DFT results

* Cu4Ni2Y (space group I4/mmm, tetragonal): MACE-MPA-0 (machine-learned potential) formation energy -0.17 eV/atom